## monoclinic In6P4AsSb [C2, monoclinic], neutral point defect V_P (site 2 of 4), 36-atom cell, chemical potentials of the pure elements
PET-OMat-S (machine-learned potential) results
formation energy: 2.11 eV

## Sc3GaO [Cmcm]
MACE-MPA-0 (machine-learned potential) results
polycrystalline shear modulus in the Voigt-Reuss-Hill approximation: 60.42 GPa
VRH-averaged elastic modulus E: 149.6 GPa
maximum zone-centre phonon frequency ω_max of the modelled cell: 327.3 cm⁻¹
isotropic Poisson ratio (VRH): 0.238
longitudinal acoustic velocity (polycrystalline average): 6.369 km/s
aggregate shear-wave velocity V_S: 3.735 km/s